Simulation summary

According to HSE06, GaZnAgSr [R3m] has an elastic constant C13 of 18.61 GPa, an elastic constant C33 of 64.01 GPa, an elastic constant C44 of 11.76 GPa, a Poisson's ratio (Hill average) of 0.291, a longitudinal speed of sound in a polycrystal of 3.511 km/s and a transverse speed of sound in a polycrystal of 1.905 km/s.
According to PBEsol, AuAgTa$_2$Zr$_2$ [P4mm] has a volume of 18.6 Å³ per atom.
At the HSE06+D3(BJ) level, ZrTiS3Se [Cm] shows a volume of 20.3 Å³ per atom.
At the PBEsol level, Ca6SeS5 [P-62m] shows a formation energy of -2.10 eV per atom.
At the PBEsol level, PdLaGe$_2$Si [I4mm] shows a density of states within about 0.2 eV of the Fermi level of 0.263 states/eV per atom, a shear modulus (Hill average) of 47.30 GPa, a Young's modulus (Hill average) of 123.5 GPa, an elastic constant C11 of 162.7 GPa, an elastic constant C12 of 77.36 GPa and an elastic constant C13 of 80.89 GPa.
At the r2SCAN level, InYGe$_2$O$_7$ [C2] (-2% equibiaxial strain in (001)) shows an energy relative to the unstrained cell of 6.379 meV/atom and a mean in-plane stress, positive in tension of -3.852 GPa.
At the r2SCAN level, Cu$_2$YMg [P4/mmm] (constrained to the MgScCu$_2$ lattice) shows a resistivity times mean free path, ρλ (in the basal plane) of 10.29 10⁻¹⁶ Ω m² and a resistivity times mean free path, ρλ (along c) of 8.595 10⁻¹⁶ Ω m².
According to PBEsol, K2H6GeO6 [R-3] has a static dielectric constant of 6.9.
At the r2SCAN level, Pt$_2$HfSi$_2$ [I4/mmm] shows a volume of 15.9 Å³ per atom.
According to AFQMC, CaSO$_2$ [Aea2] has a cohesive energy of 4.553 eV/atom.
At the PBEsol level, ScCaSb [I4/mmm] shows a formation energy of -0.86 eV per atom.
According to HISS, In5NP4 [R3m] (+1.5% uniaxial strain along [0001]) has a computed smallest direct gap of 0.182 eV, an energy relative to the unstrained cell of 2.337 meV/atom and a uniaxial stress, positive in tension of 2.235 GPa.